nickel monoaluminide in Pm-3m, substitutional Ta on the Al sublattice at an anti-phase boundary on (110), shift vector 1/2[1-11], laterally offset from the ideal fault structure; DFT (r2SCAN); Bader charge of Ta (on the site nearest the fault plane) 0.94 e; distance from Ta to its nearest atom (on the site nearest the fault plane) 2.483 Å; Bader charge of Ta (far from the fault) 1.14 e; distance from Ta to its nearest atom (far from the fault) 2.502 Å; relaxation volume (far from the fault) 6.9 Å³